Within HSE12s, a free-standing 2D crystal of Hf₂TiSe₆ is found to have an ionization potential of 6.03 eV.